## In2Ga3P3Te2Se (space group No. 25)
HISS results
directionally averaged hole effective mass (harmonic mean): 0.453 m₀
excess enthalpy over a mechanical mixture of Pmm2 In2Ga3P3Se3 and Pmm2 In2Ga3P3Te3: 8.753 meV atom⁻¹

## LaLuCu2O2Te2 (space group No. 99), in the unit cell of LaLuCu2O2Se2
PBEsol+U results
minimum optical phonon frequency ω_min at the Γ point (imaginary modes negative): 68.20 cm^-1

## AgRhPt2Al4 (space group No. 99)
r2SCAN results
ΔHf: -0.79 eV per atom

## ZrPtSTeSe2 (space group No. 8)
HSE06+D3(BJ) results
remark: doubtful: it includes the strain energy of another functional's geometry
ΔHf: -0.88 eV per atom

## CdN2F2 (space group No. 12)
rVV10 results
remark: doubtful: the result may have an error that comes from the set-up or the analysis
frequency of the highest optical mode at Γ in the computed cell: 2318 cm^-1

## BaGa3Al (space group I4mm)
OFR2 results
ΔHf: -0.45 eV per atom

## HfSnO4 (space group No. 11)
r2SCAN results
remark: without LO-TO splitting
maximum zone-center phonon frequency (no LO-TO splitting): 707 cm^-1

## CsBi2F7 (space group Cmmm), at 2.5 GPa
r²SCAN0 results
theoretical electronic band gap: 5.92 eV